Simulation summary

## In4GaAs3P2 (space group No. 160)
optB88-vdW results
calculated bandgap: 0.00 eV

## 3C-silicon carbide, +1% biaxial strain in the (111) plane
CAM-B3LYP results
calculated bandgap: 5.42 eV
lab value: unstrained SiC (β (cubic, diamond-type), F-43m): band gap 2.2 eV